Computed values

Crystal & System & Method & Remark & Result \\
\hline
Lu3Si5 on top of c-BN(110) & - & r2SCAN with HSE06 band edges & this method failed its lab check & φBn 2.45 eV; φBp 3.33 eV \\
Be_Ga at the Pt(001)/GaAs(001) interface & 1.56 x 10^14 cm^-2 & r2SCAN & a nearly equal site gives another shift; a lone dopant may differ; an idealized interface; this method failed its lab check on Si and Ge & n-type Schottky barrier ΦBn 0.55 eV; p-type SBH 0.41 eV \\
Os on CdSe(10-10) & - & r2SCAN with HSE06 band edges & this method failed a lab check: a barrier's change between two contacts on one III–V crystal; this method failed a lab check: a barrier's change between two nitrides or other such compounds on Si or Ge & φBn -0.45 eV; φBp 1.87 eV \\
Fe(110) on TaN-ended Ta2N(−12−11) (ε-Fe2N structure) & - & r2SCAN+rVV10 & this method failed its lab check & W_sep 4.16 J/m²; work of adhesion (lesser of the work of separation and twice the metal surface energy) 4.16 J/m²; contact angle θ 62 deg \\
F-43m AlSb(110)/P4_2/nmc ZrO2(100) heterointerface & - & r2SCAN+rVV10 with HSE06 band edges & - & ΔEv (AlSb relative to ZrO2) 4.41 eV; ΔEc (AlSb relative to ZrO2) 0.28 eV \\
La2Sn5 on top of Si(001) & - & r2SCAN & - & interface energy E_int 0.62 J/m² \\
Mg2Y on top of 3C-SiC(001) & - & r2SCAN & - & interface energy E_int 1.17 J/m² \\
P21/c Co2Al9(001) on Fm-3m PbSe(100) & - & r2SCAN+rVV10 & this method failed a lab check: work of separation & W_sep 1.12 J/m² \\
CuTe on top of GaN(10-10) & - & r2SCAN & - & interface energy E_int 1.61 J/m² \\
P-4m2 InGaAs2(100) [zincblende (110)] on P-4m2 AlInP2(112) [zincblende (110)], fit 4 & - & r2SCAN+rVV10 with dielectric-dependent hybrid r2SCAN band edges & not checked against measurements & ΔEv (InGaAs2 relative to AlInP2) 0.86 eV; ΔEc (InGaAs2 relative to AlInP2) -0.92 eV \\
largely disordered Ir3Lu on amorphous ZrO2 with 7 O/nm² between them & - & r2SCAN with HSE06 band edges & a learned potential made the glass; doubtful & φBp 2.942 eV \\
a-MgO/SiGe & - & r2SCAN & a learned potential made the glass; this method failed its lab check & insulator density 2.906 g/cm^3; insulator ε∞ 2.899 \\